Simulation summary

triclinic Cd₈Zn₃PtTe₁₂ (P1, #1) was studied in r2SCAN+rVV10, where its ΔHf equals -0.43 eV/atom. Pd4PbSb3 (P-6m2) was studied in DFT (r2SCAN), where its ΔHf equals -0.40 eV/atom. Within r2SCAN+rVV10, rhombohedral Pt₄Cu₃ (R3, #146) is found to have a ΔHf of -0.13 eV/atom. orthorhombic GdMoC₂ (Pnma, #62) was studied in DFT (r2SCAN), where its ΔHf equals -0.30 eV/atom.